Calculated properties

adsorbed CF on clean Pnma NiSi(010), with b the shortest cell edge, molecular adsorption, coverage 0.89 nm⁻²
functional: RPBE
remark: the thin slab distorts; the surface is metastable, as it has a lower form; a bond of the surface opens
shortest bond from adsorbate C to surface Si: 1.89 Å

W [Im3̄m, #229], freestanding (110) thin film (t = 1.35 nm), thickness of 6 atomic planes
functional: PBEsol on rescaled r2SCAN geometries
density of states at the Fermi level: 0.598 states/(eV atom)

La,Y-codoped t-ZrO₂ (P42/nmc) with 3.12% La and 3.12% Y on the cation sublattice and 1.56% of O sites vacant for charge compensation, fully relaxed, single Zr₃₀LaYO₆₃ SQS
functional: r2SCAN meta-GGA
remark: the same calculation in r2SCAN+rVV10 missed its lab check
energy relative to the polar Pca21 phase: 6.8 meV per formula unit

gaseous Co(allyl), name: (allyl)cobalt
functional: B2GP-PLYP-D3(BJ)//ωB97X-D3(BJ)
remark: not checked against measurements
vertical ionization energy: 6.80 eV
adiabatic ionization energy: 6.71 eV
vertical electron affinity: 0.31 eV